Calculated properties

Al₂SSe₂ (110) surface (space group Imm2), thickness t = 10.8 Å
functional: DFT-LDA
E_vac − E_CBM: 4.23 eV

ZnGePAs (space group Cc), (010) surface, 7.8 Å film
functional: WC
remark: doubtful: it includes the strain energy of another functional's geometry
surface energy γ: 0.76 J m-2

TaWAu, (100) film, about 8 Å thick
functional: HISS
calculated bandgap: 0.00 eV

La4InCl5 (space group C2/m)
functional: r2SCAN meta-GGA
lattice parameter a: 18.34 Å
lattice constant b: 4.078 Å
lattice parameter c: 9.035 Å

Ti4N3 (space group R-3m), (11-20) surface, 7.4 Å film
functional: HSE06 hybrid DFT
calculated bandgap: 0.00 eV

La₅As₄Bi (110) surface (space group I4/mmm), thickness t = 9.3 Å
functional: HSE06 hybrid DFT
E_vac − EF: 3.79 eV

IrBaGe₃ (space group I4mm), Si_Ge defect (4-fold site), 1-in-15 replacement
functional: r2SCAN meta-GGA
lattice parameter a: 4.550 Å
lattice parameter c: 10.23 Å
mean dopant–neighbour distance over the 4 closest atoms: 2.594 Å
relative change in volume per atom: -0.607 %

ZnCoIr₂, (110) slab, thickness ~8 Å, Ru replacing the outermost Co atoms
functional: r2SCAN meta-GGA
N(E) within ~0.2 eV of EF: 0.832 states/eV per atom
spin polarization near EF: -6.61 %
largest single-site spin moment (m_max): 1.993 Bohr magnetons

Cu₂SiSeTe₂ (space group Cmc2₁)
functional: HSE06 hybrid DFT
enthalpy of formation: -0.25 eV/atom

Zn₃RuCa₂ (space group R3̄m), La_Ca defect, 1-in-8 replacement
functional: HSE06 hybrid DFT
substitution energy E_sub: -0.19 eV

Ga2V2O7 (space group C2/m), (110) surface, 9.7 Å film
functional: DFT (PBEsol)
net magnetization: 0.18 Bohr magnetons per atom

Zn₄BeSe₃Te₂ (space group Imm2), Li_Zn defect (site 2 of 4), 1-in-12 replacement
functional: r2SCAN meta-GGA
remark: doubtful
cell spin magnetic moment: 0.167 Bohr magnetons
largest single-site spin moment (m_max): 0.030 Bohr magnetons